Calculated properties

Task: estimate the DD-RSH-CAM result for Mg at the Ga position (Mg_Ga) (site 1 of 2) in rhombohedral ordered In1.5Ga0.5O3 (R-3) (1 of 4 replaced).
Answer: theoretical E_LUMO − E_HOMO 0.000 eV, total spin magnetic moment of the cell 1 μB and maximum spin magnetic moment on a single atom 0.075 μB

Q: What does DFT-PBEsol give for P substituting for C (site 1 of 3) in Y4C5 (Pbam) (1 in 20) (remark: doubtful: the cells may differ in a second way, such as a distortion that only some of them made, so their differences needn't come from the stated change)?
A: The density of states within about 0.4 eV of the Fermi energy is 0.342 states/eV per atom.

Task: estimate the DFT-r2SCAN result for vanadium at the Co position in B2 FeCo (Pm-3m) (1 of 16 replaced) (remark: doubtful).
Answer: ΔE_sub 0.45 eV

Q: What does DFT (LDA) give for Si at the As position (Si_As) in orthorhombic ordered GaP0.75As0.25 (Cmc21) (1 of 4 replaced)?
A: The theoretical largest energy gap near the Fermi level is 0.882 eV and the theoretical E_LUMO − E_HOMO is 0.000 eV.
Measurements on GaP0.75As0.25 (alloy, F-43m) find a band gap of 2.12 eV (300 K, indirect, single-crystal epitaxial film, optical measurement).

Q: What does DFT-PBEsol give for a (001) film of Au2Cu3 (about 15 Å thick)?
A: The vacuum work function is 4.97 eV.

Task: estimate the r²SCAN+rVV10+SOC result for Sc6As5Se (C2/m) (remark: doubtful: it includes the strain energy of another functional's geometry).
Answer: formation energy from the elements -1.71 eV/atom

Q: What does LDA (VWN) give for Ru3Rh2CoAl6 (Immm)?
A: The density of states within about 0.4 eV of the Fermi energy is 0.507 states/eV per atom.

Q: What does HSEsol give for H at the O position (H_O) (site 2 of 2) in a sheet of molybdenum dioxydichloride (1 of 8 replaced)?
A: The theoretical largest energy gap near the Fermi level is 1.576 eV, the theoretical E_LUMO − E_HOMO is 1.576 eV and the total spin magnetic moment of the cell is 1 μB.

Q: What does DFT-r2SCAN give for Te substituting for As (next to 4 Al) in GaAl3N2As2 (P3m1) (1 in 8)?
A: The density of states within about 0.4 eV of the Fermi energy is 0.066 states/eV per atom.

Q: What does DFT-PBEsol give for a thin (10-10)-oriented layer of InRh2Ba (slab thickness of about 12 Å, indexed in the ordered cell, Rh atoms nearest the surface replaced with Cu)?
A: The density of states within about 0.2 eV of the Fermi energy is 0.802 states/eV per atom.

Q: What does DFT-r2SCAN give for Pt at the Si position (Pt_Si) in L21 Fe2MnSi (1 of 8 replaced)?
A: The density of states within about 0.4 eV of the Fermi energy is 0.933 states/eV per atom, the spin polarization near the Fermi level is -25.42 %, the total spin magnetic moment of the cell is 51.38 μB and the maximum spin magnetic moment on a single atom is 2.634 μB.

Q: What does DFT-PBEsol give for the (001) surface of Nb6Mo5Pt (Immm) (20.3 Å film)?
A: The vacuum work function is 4.70 eV.